Crystal	Space group	Method	Remark	Result
K3Nb2O9Ta	P4/mmm, No. 123	PBEsol	without LO-TO splitting	highest Γ-point phonon frequency 818 1/cm
As2In3P	Imm2, No. 44	PBE	doubtful	shear modulus (VRH average) 26.26 GPa; Young's modulus E in the Hill approximation 67.39 GPa; Voigt-Reuss-Hill Poisson ratio ν_VRH 0.283; Vickers hardness HV from an empirical formula 3.965 GPa; polycrystalline longitudinal sound velocity 4.127 km/s; S-wave velocity of the polycrystalline material 2.269 km/s